- Mo2Li2O7 in No. 15: r²SCAN+U+rVV10 net moment 0.00 μB per atom
- V7Te in No. 229: a learned potential, on slabs that it relaxed and DFT didn't mean surface energy of the equilibrium shape, from slabs that a learned potential relaxed and DFT didn't 2.34 J/m², share of the equilibrium shape on its main form of face, from slabs that a learned potential relaxed and DFT didn't 49 %, flatness of the equilibrium shape, from slabs that a learned potential relaxed and DFT didn't 1, elongation of the equilibrium shape, from slabs that a learned potential relaxed and DFT didn't 1, sphericity of the equilibrium shape, from slabs that a learned potential relaxed and DFT didn't 0.97
- Mo2WTa2O14 in No. 12: r²SCAN+rVV10 volume 14.4 Å³ per atom
- Al2Ga2Zn13HgS16Cl8 in No. 81: r²SCAN+rVV10 shear modulus 20 GPa, Young's modulus 51 GPa
- AlPd2Li2 in No. 139: PBEsol bulk modulus 48 GPa
- Au9Mg3Ca2 in No. 21: r2SCAN energy of formation -0.63 eV per atom
- Li3B2N2 in Immm: r²SCAN+rVV10 volume 7.8 Å³ per atom
- Ta2Ti3BiCa3CsO16 in No. 2: r2SCAN density 5.93 g/cm³, energy above competing phases 14 meV/atom, cohesive energy 6.35 eV/atom
- Ti3HfO8 in No. 13: r²SCAN+rVV10 energy of formation -3.50 eV per atom
- Nb3Ga2B4 in Immm: r2SCAN density 7.42 g/cm³, energy above competing phases 52 meV/atom, cohesive energy 6.13 eV/atom, states at Fermi level 0.27 per eV per atom
- Sc4Sr3O9 in No. 146: HSE06 calculated band gap 5.13 eV
- Sc3ZrN in Pm-3m: r2SCAN density 4.17 g/cm³, energy above competing phases 202 meV/atom, cohesive energy 5.20 eV/atom, states at Fermi level 0.42 per eV per atom